Formula, Space group, Functional, Remark, KLaZr₂O₆–KLaTi₂O₆ mixing energy (I4̄2m endmembers as reference) [meV atom⁻¹]
KLaZrTiO6, I-4, MS2, doubtful: the cell and its end members may not have kept one structure, 9.272